Simulation summary

Formula; Symmetry; Functional; Result
Cr2Rh5Ge; #55; r²SCAN + SOC; "orbital moment per Cr atom (M ∥ a) 0.006 Bohr magnetons; Cr orbital moment for magnetization along the c axis 0.013 Bohr magnetons"
BaCu2CrS4; #23; r²SCAN + SOC; orbital moment μL of Cr for spins parallel to [0.12 0 1] -0.021 Bohr magnetons